DFT results

Task: estimate the DFT (PBEsol) result for the (001) surface of monoclinic TiGeSi (C2/c) (10.9 Å film) (remark: doubtful: it includes the strain energy of another functional's geometry).
Answer: surface formation energy 1.95 J/m²

Q: What does r2SCAN meta-GGA give for the (11-20) surface of rhombohedral ordered Sn0.25Si0.75 (R3m) (6.1 Å film, hydrogen-capped)?
A: The calculated smallest valence-to-conduction band gap at the same k-point is 1.682 eV.

Task: estimate the DFT (PBE) result for a Cu-for-Si substitution (Cu_Si) (10-fold site) in rhombohedral cobalt nickel silicide CoNiSi4 (R-3m) (1 in 16).
Answer: ΔE_sub 1.19 eV

Q: What does DFT (PBEsol) give for the (100) surface of orthorhombic indium antimonide (Imm2) (11.2 Å film)?
A: The surface formation energy is 0.44 J/m².

Q: What does DFT-LDA give for the (100) surface of HfTiGeSi3 (C2) (6.4 Å film)?
A: The surface formation energy is 1.98 J/m².

Q: What does rev-vdW-DF2 give for a Re-for-Mo substitution (Re_Mo) (next to 5 S and 1 Se) in monoclinic WMoS3Se (Cm) (1 in 4)?
A: The ΔE_sub is 1.86 eV.

Q: What does DFT-LDA give for the (100) surface of tetragonal barium antimonide Ba2Sb (I4/mmm) (10.6 Å film) (remark: doubtful: it includes the strain energy of another functional's geometry)?
A: The surface formation energy is 0.61 J/m².

Task: estimate the PET-OMat-S (machine-learned potential) result for monoclinic ordered ReSi0.5Ge0.5 (P21).
Answer: volume per atom 14.5 Å^3/atom

Task: estimate the r²SCAN+rVV10 result for monoclinic ZrPtS2Se2 (Pm).
Answer: harmonic average of the effective mass of holes over crystal directions 0.755 mₑ

Task: estimate the DFT (PBEsol) result for Co substituting for Mn in Mn2AlB2 MAB phase (Cmmm) (1 in 10).
Answer: DOS within ~0.4 eV of E_F 0.572 states/eV per atom, spin polarisation near the Fermi level 4.51 %, total spin moment per cell 3.339 Bohr magnetons and largest atomic spin magnetic moment 0.706 Bohr magnetons

Q: What does DFT (PBE) give for the (110) surface of cubic intermetallic LuReNiAl (F-43m) (8.9 Å film) (remark: doubtful: it includes the strain energy of another functional's geometry)?
A: The surface formation energy is 1.02 J/m².

Task: estimate the MACE-MPA-0 (machine-learned potential) result for the neutral C interstitial (C_i) in rock salt indium nitride (32-atom cell, In-rich).
Answer: E_f 2.87 eV